Calculated properties

Compound & Space group & Case & Method & Formation energy with Fermi level in mid gap [eV] \\
\hline
ordered Mg$_{0.5}$Hg$_{0.5}$O & R-3m & Fe dopant on a Mg site, in equilibrium with the phases into which the crystal would decompose & r2SCAN with HSE06 band edges & 0.04 \\